DFT results

Calculations on a slab model of the tetragonal Hf₀.₅Zr₀.₅O₂ (001) surface (P42/nmc, free-standing, 8 cation layers) (3.6 × 3.6 × 5.2 Å cell setting, Hf/Zr ordered in alternate layers, 2 O removed per 26 Å² of each surface and 2 F added per atom removed) with r²SCAN+rVV10 (remark: the same calculation in HSE06 missed its lab check; it may have no barrier to the lower form; only metastable; the k-mesh can miss a band edge) yield an ionisation energy from the bulk band edge (face with the higher vacuum level) of 8.80 eV and an E_vac − E_VBM(bulk) on the side with the lower vacuum level of 8.76 eV.